Calculated properties

With r2SCAN meta-GGA, we obtain for Ni4BiAs3P4 in P1, No. 1 (remark: doubtful: it includes the strain energy of another functional's geometry) a ΔEf of -0.2 eV/atom. With DFT (PBEsol), we obtain for a neutral carbon monovacancy (v_C) in rock-salt VC in Fm-3m, No. 225 (32-site supercell) a mean outward relaxation of the nearest neighbours around the defect of 0.135 angstrom and a maximum host-atom displacement of 0.135 angstrom. Calculations on Ni2RhTe4 in C2/m, No. 12 with DFT (PBEsol) yield a ΔEf of -0.3 eV/atom. Calculations on the (100) facet of CaPbB4C4 in I422, No. 97 (thickness t = 8.1 Å) with DFT (PBE) yield an ionization potential of 4.5 eV.